DFT results

Task: estimate the AM05 result for a (001)-oriented surface of monoclinic SrAl₂TiO₆ (space group C2/c, no. 15) (8.3 Å thick layer).
Answer: electron affinity 3.2 eV

Task: estimate the HSE06 hybrid DFT result for a (112̄0)-oriented surface of rhombohedral Pb₂CdSnTe₄ (space group R3m, no. 160) (8.9 Å thick layer).
Answer: electron affinity 3.8 eV

Task: estimate the HISS result for a (112̄0)-oriented surface of trigonal RbK₃Na₂As₂ (space group P3m1, no. 156) (8.0 Å thick layer).
Answer: electron affinity 2.2 eV

Q: What does GGA-PBEsol give for the (100) surface of Ca4BiTe2I (space group I4/mmm) (9.5 Å film)?
A: The electron affinity is 2.9 eV.

Task: estimate the r2SCAN meta-GGA result for a (010)-oriented surface of orthorhombic GeO₂ (space group Pna2₁, no. 33) (10.8 Å thick layer).
Answer: electron affinity 5.3 eV

Q: What does GGA-PBEsol give for the (010) surface of Rb2Se5 (space group C2/m) (17.0 Å film)?
A: The electron affinity is 3.7 eV.

Task: estimate the r2SCAN meta-GGA result for a (110)-oriented surface of orthorhombic K₂Li₂SnTe₄ (space group Fmm2, no. 42) (17.3 Å thick layer).
Answer: electron affinity 4.2 eV

Q: What does DFT-LDA give for the (100) surface of Rb2K2OBr2 (space group I4/mmm) (10.3 Å film)?
A: The electron affinity is 1.4 eV.